PET-OMAD-S+D3(BJ) (machine-learned potential) run on ordered Sn0.5Ge0.5O2 in No. 109 finished: energy of mixing from GeO2 and SnO2 in the P42/mnm structure = 43.54 meV/atom
optB88-vdW run on ordered Sn0.25Ge0.75O2 in No. 71 finished: energy of mixing from GeO2 and SnO2 in the P42/mnm structure = 37.83 meV/atom
PET-OMAD-S+D3(BJ) (machine-learned potential) run on Sn3GeO8 in Immm finished: energy of mixing from GeO2 and SnO2 in the P42/mnm structure = 30.11 meV/atom